Formula; Space group; Case; Theory; Remark; Result
Sc5SiS5(010) surface; C2/m, #12; terminated by Sc5SiS5 over Sc5SiS5; r2SCAN meta-GGA; -; tensile surface stress averaged over directions 1.3 N/m
Zn4TeSe3; P-43m, #215; zinc-site aluminum (AlZn); r2SCAN+rVV10 with HSE06 band edges; -; "transition level above valence band (+1/0) 2.11 eV; transition level below conduction band (+1/0) 0.02 eV"
CaCoSi (calcium cobalt silicide); P4/nmm, #129; -; r2SCAN+rVV10; -; "nearest neighbours (Co–Si) 2.26 Å; nearest neighbours (Ca–Si) 2.99 Å"
Ga2TeSe2; I4_1md, #109; tellurium on the gallium site (TeGa); HSE06 hybrid DFT; From another starting structure this defect rearranged the whole cell, so a lower form exists, its energies are upper limits, and its levels may be wrong; "transition level above valence band (-1/-3) 1.90 eV; transition level below conduction band (-1/-3) 0.62 eV"